| Compound | Space group | System | Functional | out-of-plane strain ε_⊥ for the (001) orientation [%] |
|---|---|---|---|---|
| Ca2CuO2Cl2 | I4/mmm | +2.4% biaxial strain in the (001) plane | PBEsol | -2.624 |
| InGa4As2Sb3 | I-4m2 | +1.6% biaxial strain in the (001) plane | PBEsol | -1.605 |
| tetragonal RuCuAl4 | P4/nmm | -1% (001) biaxial strain | PBE | 1.159 |
| α-tin monoxide | - | +2.4% (001) biaxial strain | PBE+D3(BJ) | -1.717 |